Calculated properties

* As vacancy close to the In$_{0.5}$Ga$_{0.5}$As(110)/Al$_2$O$_3$ interface, In$_{0.5}$Ga$_{0.5}$As side of interface 1 (upper (110) face, against Al$_2$O$_3$), 5.0 Å deep, coordinated by 2 Ga + 2 In: TASK (remark: one site in one model; one charge is only metastable; includes a wider rearrangement of the stack; the same calculation in HSE06 missed its lab check) Fermi level position above the In$_{0.5}$Ga$_{0.5}$As VBM where the stable charge state changes between 0 and -1 -0.03 eV